DFT results

AuAlSi (#216) by r2SCAN+rVV10 → calculated electronic band gap 0.0 eV
MnCl3 (C2/c) by r2SCAN+rVV10 → volume 21 Å3/atom
half-Heusler MgNiSb by r2SCAN → current spin polarization P (majority minus minority) 0.0 %
Zn3O2(OH)2 (P-3m1) by HSE06 → calculated electronic band gap 0.4 eV